Simulation summary

## reaction Ru(C6H6)(tmm)(g) + 4 (CH3)2NNH2(g) → Ru(s) + C6H6(g) + 4 CH3NCH2(g) + 4 HCN(g) + 7 H2(g), tmm: trimethylenemethane
r2SCAN+rVV10//rev-vdW-DF2 results
remark: this method missed its lab check, putting depositions too far uphill
electronic energy of reaction: 6.94 eV
ΔG$_{rxn}$ (200 °C, each gas at 1 bar): -2.65 eV
ΔG$_{rxn}$ (300 °C, each gas at 1 bar): -4.23 eV
ΔG$_{rxn}$ (400 °C, each gas at 1 bar): -5.84 eV

## reaction WOCl4(g) + 4 SiH3CH3(g) → WSi2(s) + 2 SiCl2(g) + CO(g) + 15/2 H2(g) + 3 CH3(g)
rev-vdW-DF2 results
remark: this method missed its lab check, putting depositions too far uphill
electronic energy of reaction: 8.73 eV
ΔG$_{rxn}$ (200 °C, each gas at 1 bar): 2.65 eV
ΔG$_{rxn}$ (300 °C, each gas at 1 bar): 1.58 eV
ΔG$_{rxn}$ (400 °C, each gas at 1 bar): 0.50 eV

## reaction of MoCl$_4$ gas with 2 HCHO gas to form solid molybdenum, 2 CO(g) and 4 HCl(g)
RPBE//rev-vdW-DF2 results
remark: this method missed its lab check, putting depositions too far uphill
electronic energy of reaction: 1.39 eV
ΔG$_{rxn}$ (200 °C, each gas at 1 bar): -0.71 eV
ΔG$_{rxn}$ (300 °C, each gas at 1 bar): -1.09 eV
ΔG$_{rxn}$ (400 °C, each gas at 1 bar): -1.46 eV

## the reaction 9/2 Mo(s) + N2O(g) → 2 Mo2N(s) + 1/2 MoO2(s)
RPBE//rev-vdW-DF2 results
remark: not checked against measurements
electronic energy of reaction: -3.87 eV
ΔG$_{rxn}$ (200 °C, each gas at 1 bar): -3.09 eV
ΔG$_{rxn}$ (300 °C, each gas at 1 bar): -2.92 eV
ΔG$_{rxn}$ (400 °C, each gas at 1 bar): -2.76 eV

## reaction 1/2 [RhCl3]2(g) + 4 AlI3(g) → RhAl(s) + 3 AlClI2(g) + 3 I2(g)
RPBE//rev-vdW-DF2 results
remark: this method missed its lab check, putting depositions too far uphill
electronic energy of reaction: -1.01 eV
ΔG$_{rxn}$ (200 °C, each gas at 1 bar): -1.84 eV
ΔG$_{rxn}$ (300 °C, each gas at 1 bar): -2.00 eV
ΔG$_{rxn}$ (400 °C, each gas at 1 bar): -2.16 eV

## reaction Mo(N(CH3)2)4(g) + Si2H6(g) → MoSi2(s) + 4 CH3NCH2(g) + 5 H2(g)
rev-vdW-DF2 results
remark: this method missed its lab check, putting depositions too far uphill
electronic energy of reaction: 1.30 eV
ΔG$_{rxn}$ (200 °C, each gas at 1 bar): -3.82 eV
ΔG$_{rxn}$ (300 °C, each gas at 1 bar): -4.73 eV
ΔG$_{rxn}$ (400 °C, each gas at 1 bar): -5.64 eV

## reaction 10/3 TaSi2(s) + TaCp(CO)4(g) → 2 SiO2(s) + 14/3 SiC(s) + 13/3 TaC(s) + 5/2 H2(g)
r2SCAN+rVV10//rev-vdW-DF2 results
remark: this method missed its lab check, putting depositions too far uphill
electronic energy of reaction: -17.11 eV
ΔG$_{rxn}$ (200 °C, each gas at 1 bar): -17.39 eV
ΔG$_{rxn}$ (300 °C, each gas at 1 bar): -17.32 eV
ΔG$_{rxn}$ (400 °C, each gas at 1 bar): -17.26 eV

## reaction 4 RuSi(s) + Ru(Me-amd)2(CO)2(g) → Si3N4(s) + SiO2(s) + 5 Ru(s) + 11/2 C(s) + 9/2 CH4(g), Me-amd: N,N'-dimethylacetamidinate
r2SCAN+rVV10//rev-vdW-DF2 results
remark: this method missed its lab check, putting depositions too far uphill
electronic energy of reaction: -12.80 eV
ΔG$_{rxn}$ (200 °C, each gas at 1 bar): -14.10 eV
ΔG$_{rxn}$ (300 °C, each gas at 1 bar): -14.30 eV
ΔG$_{rxn}$ (400 °C, each gas at 1 bar): -14.48 eV